AgPtAsS2 (010) in Cmc2_1, No. 36 / r2SCAN+rVV10 / surface formation energy: 0.75 J m-2
beta′-AgZn / RPA on RPBE's orbitals, for r2SCAN's lowest face / surface energy γ (RPA): 1.21 J m-2
Gd3NCl6 in P-1, No. 2 / an estimate of Ce³⁺'s light (r2SCAN+U ΔSCF and a learned potential's force constants) / predicted Stokes shift ΔS of the Ce³⁺ activator: 0.30 eV / estimated FWHM of each of the two Ce³⁺ emission bands at room temperature: 225 meV
NaInSb in P-3m1, No. 164 / r2SCAN / incompressibility: 31 GPa
BaY6Si3B6O24F2 (01-11) in P3m1, No. 156 / r2SCAN / surface formation energy: 1.36 J m-2
CdGa4As4S in R3m, No. 160 / HSE06 / calculated minimum direct band gap: 1.13 eV / calculated band-gap energy (incl. SOC): 1.02 eV
Ca2NdTaO6 in Pc, No. 7 / r2SCAN (remark: 4f moments left out) / total magnetic moment per atom: 0.00 μB/atom
HoCoGa3Ge in I4mm, No. 107 / r2SCAN+rVV10 / rigidity modulus: 59 GPa / Young's modulus: 149 GPa
C6N16 in P6_3/m, No. 176 / r2SCAN / total magnetic moment per atom: 0.00 μB/atom
Cs5P2I in I4/mcm / r2SCAN+rVV10 / rigidity modulus: 6 GPa / Young's modulus: 14 GPa
KCo2Si2 in I4/mmm, No. 139 / r2SCAN / average vacancy-set energy: 1.65 eV
alpha-AlF3 in R-3c, No. 167 / r2SCAN / volumetric mass density: 3.24 g/cm³ / energy relative to competing phases: -3833 meV per atom / crystal binding energy relative to isolated atoms: 5.43 eV atom⁻¹ [observed: density = 3.1 g/cm³ (trigonal), cohesive energy = 5.35 eV per atom (heats of formation)]